Computed values

crystal  symmetry  theory  result
triclinic VTeSe  P-1  r²SCAN+rVV10  mean Bader basin volume (V) 10.5 Å³; mean Bader basin volume (Te) 32.7 Å³; mean Bader basin volume (Se) 27.3 Å³
hexagonal ZnNi3Sc2  P63/mmc  DFT (r2SCAN)  mean Bader basin volume (Sc) 11.1 Å³; mean Bader basin volume (Ni) 15.9 Å³; mean Bader basin volume (Zn) 14.7 Å³
monoclinic C16H18Au2Cl2S2  P21/c  r²SCAN+rVV10  mean Bader basin volume (Au) 33.0 Å³; mean Bader basin volume (C) 10.3 Å³; mean Bader basin volume (H) 6.3 Å³; mean Bader basin volume (S) 21.2 Å³; mean Bader basin volume (Cl) 31.2 Å³
monoclinic AuNaBr4  P21/c  r²SCAN+rVV10  mean Bader basin volume (Na) 9.7 Å³; mean Bader basin volume (Au) 21.4 Å³; mean Bader basin volume (Br) 35.3 Å³